Task: estimate the GGA-PBEsol result for the (101) surface of HfZr2Zn3 in P4/mmm (12.4 Å film).
Answer: electron work function 3.98 eV

Task: estimate the GGA-PBEsol result for $\mathrm{V_{Sr}}$[0] in tetragonal SrPt$_{2}$GaGe in P4/nmm (30-atom host supercell, chemical potentials taken from the elemental phases).
Answer: E$_{form}$ 3.57 eV

Task: estimate the BLYP result for tetragonal IrPd$_{8}$ in I4/mmm.
Answer: theoretical bandgap 0.00 eV

Task: estimate the GGA-PBEsol result for Ba substituting for Ca in CaF2 in Fm-3m (6.25% Ba).
Answer: theoretical max. energy gap near E$_{F}$ 7.135 eV and theoretical HOMO-LUMO energy gap ΔE$_{HL}$ 7.135 eV
Measurements on undoped CaF2 (fluorite, Fm-3m) find a band gap of 12.11 eV (298 K).

Task: estimate the r²SCAN result for Be2Cu4Sn2PS7 in Imm2 (close pair) (remark: doubtful).
Answer: pair association energy (negative favors association) 0.137 eV

Q: What does r²SCAN give for the tetragonal Ti$_{3}$CuZn$_{2}$(110) surface in P4/mmm (slab thickness = 7.8 Å)?
A: The electron work function is 3.98 eV.

Task: estimate the PET-OMAD-S (machine-learned potential) result for orthorhombic SrLa$_{2}$Ir$_{6}$Si$_{6}$ in Fmmm.
Answer: G$_{VRH}$ 98.09 GPa, Hill Young's modulus E$_{H}$ 239.5 GPa, frequency of the highest optical mode at Γ in the computed cell 402.7 cm⁻¹, mixing enthalpy with respect to I4/mmm SrIr$_{2}$Si$_{2}$ and I4/mmm LaIr$_{2}$Si$_{2}$ 1.072 meV/atom, Voigt-Reuss-Hill Poisson ratio ν$_{VRH}$ 0.221 and polycrystalline longitudinal elastic wave velocity v$_{l}$ 5.036 km s⁻¹

Task: estimate the r2SCAN+D3(BJ) result for the tetragonal Sc$_{4}$RuZn(110) surface in P4/mmm (slab thickness = 9.1 Å).
Answer: surface energy σ 1.71 J/m^2

Q: What does N12 give for the triclinic KGeTe$_{3}$(001) surface in P-1 (slab thickness = 6.5 Å) (remark: doubtful: it includes the strain energy of another functional's geometry)?
A: The surface energy σ is 0.18 J/m^2.

Q: What does HSE give for rhombohedral MgCN$_{2}$ in R-3m?
A: The theoretical max. energy gap near E$_{F}$ is 5.090 eV and the theoretical HOMO-LUMO energy gap ΔE$_{HL}$ is 5.090 eV.

Q: What does N12-SX give for the monoclinic Rb$_{2}$TiBr$_{4}$I$_{2}$(010) surface in C2/m (slab thickness = 15.0 Å)?
A: The theoretical E$_{g}$ (direct) is 2.393 eV.

Q: What does LDA give for orthorhombic MgZr$_{3}$ in Pmmn?
A: The lowest zone-center optical phonon frequency (negative if imaginary) is 63.05 cm⁻¹.

Task: estimate the HSEsol result for double perovskite La$_{2}$FeCoO$_{6}$ in R-3.
Answer: largest on-site spin moment 4.118 μ_B

Q: What does r2SCAN+rVV10 give for the tetragonal YCoSi(100) surface in P4/nmm (slab thickness = 7.8 Å)?
A: The electron work function is 3.44 eV.

Task: estimate the MACE-MPA-0 (machine-learned potential) result for $\mathrm{Ti_{Sc}}$ in rhombohedral Sc$_{2}$FeCo$_{3}$ in R-3m (1 out of 8).
Answer: substitutional energy 0.11 eV

Task: estimate the PBEsol+D3(BJ) result for the cubic Mg$_{3}$Ga(111) surface in Pm-3m (slab thickness = 12.5 Å) (remark: doubtful).
Answer: mean density of states in a window of roughly ±0.2 eV centred on E$_{F}$ 0.418 states/eV per atom